Calculated properties

## Σ5 (310)[001] symmetric tilt grain boundary of Cu3Au-type Al$_{3}$Sc with substitutional Ta on Sc sites, solute coverage 1.89 atoms/nm²
LAK + Landauer transport results
remark: the same calculation in r2SCAN missed its lab check on pure metals' clean boundaries; may not be converged
Δγ$_{GB}$ (specific resistance change from the clean GB): 0.060 fΩ m²
areal resistance: 1.87 fΩ m²
1 − T̄ (T̄ = mean electron transmission probability): 51.9 %
area-normalised Landauer conductance, G/A: 0.2774 ×10¹⁵ S/m²

## Co at the Σ3 (111)[1-10] symmetric tilt grain boundary (coherent twin) in fcc Rh, substituting for Rh, 5.33 solute atoms per nm²
PBEsol + Landauer transport results
remark: the same calculation in r2SCAN missed its lab check on pure metals' clean boundaries; what a magnetic solute adds depends strongly on the functional; may not be converged
Δγ$_{GB}$ (specific resistance change from the clean GB): 0.15 fΩ m²
areal resistance: 0.228 fΩ m²
1 − T̄ (T̄ = mean electron transmission probability): 33.5 %
area-normalised Landauer conductance, G/A: 1.466 ×10¹⁵ S/m²

## Mg at the Σ5 (310)[001] symmetric tilt grain boundary in fcc Al, substitutional (Al replaced), solute loading 3.96 atoms per nm²
PBEsol + Landauer transport results
remark: the same calculation in r2SCAN missed its lab check on pure metals' clean boundaries; may not be converged
Δγ$_{GB}$ (specific resistance change from the clean GB): 0.108 fΩ m²
areal resistance: 0.425 fΩ m²
1 − T̄ (T̄ = mean electron transmission probability): 39.2 %
area-normalised Landauer conductance, G/A: 0.9222 ×10¹⁵ S/m²

## Mg substituting for Cu at the (211) twin boundary in θ-CuAl2, 2.71 solute atoms per nm²
PBEsol + Landauer transport results
remark: the same calculation in r2SCAN missed its lab check on pure metals' clean boundaries; may include another fault beside the boundary; a lower, rearranged form isn't counted; may not be converged
Δγ$_{GB}$ (specific resistance change from the clean GB): 0.062 fΩ m²
areal resistance: 0.929 fΩ m²
1 − T̄ (T̄ = mean electron transmission probability): 47.8 %
area-normalised Landauer conductance, G/A: 0.5149 ×10¹⁵ S/m²